Calculated properties

compound; symmetry; functional; lowest zone-center optical phonon frequency (negative if imaginary) [1/cm]
rhombohedral ScLiS2; No. 166; DFT (r2SCAN); 180.3